DFT results

With transition-state theory on r²SCAN+rVV10 (no better than guessing on published processes), we obtain for the initial uptake of HfCl4 after the inhibitor butanal (100 Pa; a full layer wherever it stays) on bare Ru(0001) versus amorphous SiO2 with 4.1 OH per nm² (precursor at 10 Pa) (remark: this method missed its lab check on sticking probabilities; first steps on ideal surfaces, not a film's selectivity; one patch of a glass that a learned potential made; the slab has a lower form; this approach missed its lab check on selectivity; uptake on Ru(0001) is rough) a decadic logarithm of the uptake rate ratio r(Ru(0001))/r(SiO₂) at 150 °C of -2.6, a decadic logarithm of the uptake rate ratio r(Ru(0001))/r(SiO₂) at 250 °C of -3.0 and a decadic logarithm of the uptake rate ratio r(Ru(0001))/r(SiO₂) at 350 °C of -3.2.